compound; symmetry; case; method; remark; result; expt.
wurtz-kesterite Li2ZnGeSe4; -; point defect S_Se (site 3 of 4), sublattice concentration 1/16; HSE06; -; "calculated largest eigenvalue gap in the neighborhood of the Fermi level 2.932 eV; calculated occupied-unoccupied gap 2.932 eV"; undoped Li2ZnGeSe4 (monoclinic, Pc): band gap = 1.86 eV
LiBa5Nb4O15; R-3m; W substituting for Nb (3-fold site), 1 in 4; vdW-DF3-opt2; -; D(E) averaged from about 0.4 eV below to about 0.4 eV above E_F 0.166 states/eV per atom; -
ordered Cd0.5Zn0.5I2; P-4m2; point defect Te_I (next to 2 Cd), sublattice concentration 1/16; SCAN+rVV10; -; "total spin moment per cell 1.002 Bohr magnetons; largest local spin magnetic moment μ_spin 0.445 Bohr magnetons"; -
HfZrTiPd4As4; P1; point defect Zr_i[0], supercell of 33 atoms; PBEsol; -; calculated occupied-unoccupied gap 0.000 eV; -
ZrSe2Cl2; C2/m; sheet, 2 layers; rev-vdW-DF2; -; calculated band gap 1.1 eV; -
Na2FeBr4; Cmmm; point defect Te_Br (4-fold site), sublattice concentration 1/16; r2SCAN+rVV10; doubtful: this method may have relaxed the cell to another structure than the given one; largest local spin magnetic moment μ_spin 3.758 Bohr magnetons; -
Pd9AuSn2; P4/mmm; point defect Au_Sn[0], supercell of 24 atoms; MS1; -; D(E) averaged from about 0.4 eV below to about 0.4 eV above E_F 0.865 states/eV per atom; -
Zr4Co7Ge6; Im-3m; point defect Sb_Ge, sublattice concentration 1/12; HSE06; -; D(E) averaged from about 0.4 eV below to about 0.4 eV above E_F 0.439 states/eV per atom; -
Sr2O5I; C2; (100) surface, 13.6 Å slab; MS0; doubtful: it includes the strain energy of another functional's geometry; surface energy per unit area 0.9 J m⁻²; -
MgPt4Zn2Ge; P4/mmm; -; r2SCAN; -; D(E) averaged from about 0.4 eV below to about 0.4 eV above E_F 0.265 states/eV per atom; -
Sn2Sb2STe4; C2/m; -; rev-vdW-DF2; -; volume 31 A^3/atom; -
CaGa4O7; C2/c; Zn substituting for Ga (site 2 of 2), 1 in 8; HSE06; -; "calculated largest eigenvalue gap in the neighborhood of the Fermi level 3.538 eV; calculated occupied-unoccupied gap 0.706 eV; total spin moment per cell 1 Bohr magnetons; largest local spin magnetic moment μ_spin 0.410 Bohr magnetons"; -
Ca3Ag2Zn; P4/mmm; point defect Zr_Ca (next to 4 Ag and 4 Zn), sublattice concentration 1/12; LDA; -; D(E) averaged from about 0.4 eV below to about 0.4 eV above E_F 0.653 states/eV per atom; -
MoRu3Al2; P4/mmm; -; MACE-MPA-0 (machine-learned potential); -; volume 14 A^3/atom; -
Mg8O2AsS5; Cc; middle pair; PBEsol; -; "total spin moment per cell 2 Bohr magnetons; largest local spin magnetic moment μ_spin 0.435 Bohr magnetons; energy change ΔE on forming the pair from isolated defects -0.133 eV"; -
Zr2GaSb3; P-4m2; point defect Zr_Sb[0] (9-fold site), supercell of 24 atoms; PBEsol; -; D(E) averaged from about 0.4 eV below to about 0.4 eV above E_F 0.546 states/eV per atom; -
GaGeO3; P-31m; -; MACE-MPA-0 (machine-learned potential); -; K_0 128 GPa; -
ZrTi2GeO8; Cmm2; (010) surface, 9.9 Å slab; r2SCAN+rVV10; -; E_vac − E_VBM 7.3 eV; -
Y3Ni2AuIn3; P-62m; (10-10) surface, 6.5 Å film; HSE06; doubtful: it includes the strain energy of another functional's geometry; surface energy per unit area 1.4 J m⁻²; -
Pb6STe5; P-3m1; (10-10) surface, 7.8 Å film; vdW-DF-cx; doubtful: it includes the strain energy of another functional's geometry; surface energy per unit area 0.5 J m⁻²; -
Sr5Au2Sn5; C2/m; -; PBEsol; -; D(E) averaged from about 0.4 eV below to about 0.4 eV above E_F 0.525 states/eV per atom; -
La2Rh3Ge; P6_3/mmc; -; HISS; -; D(E) averaged from about 0.4 eV below to about 0.4 eV above E_F 0.516 states/eV per atom; -
Pt6PdNi8; C2/m; -; PBEsol; -; "D(E) averaged from about 0.4 eV below to about 0.4 eV above E_F 1.472 states/eV per atom; DOS spin polarization near E_F -41.71 %; largest local spin magnetic moment μ_spin 0.735 Bohr magnetons"; -
CoAl2TeO8; Cmmm; (010) surface, 9.5 Å slab; PBEsol; -; magnetic moment per atom 0.1 μB per atom; -